Computed values

V4AlB5 (Amm2) by DFT-r2SCAN -> Al–neighbour distance averaged over the 2 closest atoms 2.349 Å
La3Al3Ga (Imm2) by DFT-r2SCAN -> Al–neighbour distance averaged over the 2 closest atoms 2.581 Å
Al2Ga3N3As2 (C2) by DFT-HSE06 -> Al–neighbour distance averaged over the 2 closest atoms 1.943 Å, Ga–neighbour distance averaged over the 2 closest atoms 2.009 Å
AlGa3N2PSb (Imm2) by DFT-r2SCAN -> Al–neighbour distance averaged over the 2 closest atoms 1.976 Å
Al3GaN3P (Pm) by DFT-r2SCAN -> Al–neighbour distance averaged over the 2 closest atoms 1.929 Å, Ga–neighbour distance averaged over the 2 closest atoms 1.986 Å
La4AlGa3 (C2/m) by DFT-r2SCAN -> Al–neighbour distance averaged over the 2 closest atoms 2.736 Å, Ga–neighbour distance averaged over the 2 closest atoms 2.767 Å